ordered W$_{0.5}$Mo$_{0.5}$SSe in C2/m, two-dimensional structure, N = 2 layers by r2SCAN+D3(BJ) -> ionization potential 5.92 eV
As$_{2}$O$_{3}$, Si on the As site (Si$_{As}$) (site 2 of 2) in a sheet, substitution level 1/8 by r2SCAN+D3(BJ) (remark: doubtful) -> ionization potential 5.15 eV
Li5CuO4 in C2/m, (100) surface, 4.5 Å film by r2SCAN meta-GGA -> ionization potential 5.67 eV
ordered Sn$_{0.5}$Ge$_{0.5}$Se$_{0.5}$Te$_{0.5}$ in Pm, two-dimensional structure, 1 layer thick by r2SCAN+rVV10 (remark: doubtful) -> ionization potential 4.13 eV
K$_{2}$NaTiOF$_{5}$ in I4mm, (1 0 0) face, 5.9 Å thin film by HSE12s -> ionization potential 8.17 eV
ScBr$_{3}$, Se on the Br site (Se$_{Br}$) in a sheet, with 16.7% selenium by r2SCAN+D3(BJ)-ATM -> ionization potential 6.95 eV
Pb$_{2}$SnS$_{3}$, (100) surface slab, film thickness ~8 Å, {110}-oriented with respect to the parent cubic axes, Zn in place of the outermost Pb by HSE06 hybrid DFT -> ionization potential 5.29 eV
UCrO$_{4}$ in P2$_{1}$/c, (0 0 1) face, 10.7 Å thin film by PBEsol+U -> ionization potential 3.93 eV
ZrPt$_{2}$Se$_{5}$Te in Cm, two-dimensional structure, N = 3 layers by DFT-LDA (remark: doubtful) -> ionization potential 5.09 eV
CsHO in Pnma, (1 0 0) face, 8.8 Å thin film by HSE06 hybrid DFT -> ionization potential 4.58 eV
CuSO$_{4}$ in P2$_{1}$/m, two-dimensional structure, N = 3 layers by HLE17 (remark: not the ground state) -> ionization potential 9.87 eV
Ag$_{3}$AsS$_{4}$ in I$\bar{4}$2m, (1 0 0) face, 11.3 Å thin film by DFT-LDA -> ionization potential 5.93 eV
SbTeBr in P3m1, two-dimensional structure, 1 layer thick by HSE12 (remark: doubtful) -> ionization potential 6.86 eV
HgZn$_{2}$S$_{3}$ in Imm2, (1 0 0) face, 7.8 Å thin film by HSE06 hybrid DFT -> ionization potential 6.57 eV
YFBr$_{2}$, two-dimensional structure by GGA-PBEsol -> ionization potential 7.41 eV
InSbSTe2 in Pm, sheet, 2 layers by r2SCAN+D3(BJ)-ATM+SOC (remark: doubtful) -> ionization potential 5.47 eV
Rb$_{2}$AgBiCl$_{6}$ in I4/m, (1 0 0) face, 3.7 Å thin film by SG4 -> ionization potential 5.27 eV
PbSnSe$_{2}$, neutral Pb on the Se site (Pb$_{Se}$) (next to 3 Pb) in a sheet, simulation box of 36 atoms by HSE06 hybrid DFT (remark: doubtful) -> ionization potential 5.38 eV
FrLiPo in P4/nmm, (100) surface, 7.7 Å film by r2SCAN meta-GGA -> ionization potential 3.91 eV
ordered Cd$_{0.5}$Hg$_{0.5}$Te, (001) surface slab, slab thickness of about 12 Å, surface indexed in the ordered cell by optB86b-vdW -> ionization potential 4.87 eV
V4AlSe8 in F-43m, (001) surface, 15.1 Å film by HSE06 hybrid DFT (remark: doubtful: the cells may be in different spin or electronic states, so their differences needn't come from the stated change) -> ionization potential 6.21 eV
CaTlSbCl$_{6}$ in P312, (11$\bar{2}$0) face, 7.0 Å thin film by GGA-PBEsol -> ionization potential 6.75 eV
ZrI$_{2}$, S on the I site (S$_{I}$) (site 1 of 2) in a sheet, substitution level 1/24 by WC (remark: doubtful) -> ionization potential 3.71 eV
CaCu$_{2}$GeSe$_{4}$ in I$\bar{4}$2m, (1 0 0) face, 12.2 Å thin film by HSE12s -> ionization potential 5.71 eV
RbLiGeF$_{6}$ in P312, (11$\bar{2}$0) face, 10.4 Å thin film by GGA-PBEsol -> ionization potential 6.90 eV
Cs$_{2}$PbF$_{6}$ in P$\bar{3}$m1, (11$\bar{2}$0) face, 9.6 Å thin film by GGA-PBEsol -> ionization potential 8.21 eV
LiCN in Pnma, (010) surface, 9.1 Å film by HSE12 -> ionization potential 9.17 eV
Mg2Ta2O7 in P-1, (010) surface, 10.3 Å film by r2SCAN meta-GGA -> ionization potential 7.01 eV
KScO$_{2}$ in P6$_{3}$/mmc, (11$\bar{2}$0) face, 8.0 Å thin film by r2SCAN meta-GGA -> ionization potential 3.52 eV
Na$_{2}$LiCoH$_{6}$ in P$\bar{3}$m1, (11$\bar{2}$0) face, 7.5 Å thin film by r2SCAN+rVV10 -> ionization potential 4.56 eV
B$_{2}$O$_{3}$-II, (0 1 0) face, 6.9 Å thin film by r2SCAN meta-GGA -> ionization potential 8.27 eV
vacancy-ordered double perovskite Rb$_{2}$PdBr$_{6}$ in Fm$\bar{3}$m, (1 1 0) face, 10.9 Å thin film by r2SCAN+D3(BJ)-ATM -> ionization potential 6.63 eV